First-principles data

With HSE06, we obtain for oxygen vacancy near the a-HfO2/a-SiO2 interface (model 2) (1.0 Å into the amorphous HfO2 from interface 1) (remark: one site in one model; shallow levels aren't counted; a lower structure may be missing) a stable defect charge at EF − EV = 0, with EV that of a-HfO2 of 2 e and a most stable charge state when EF lies at the CBM of a-HfO2 of 0.00 e.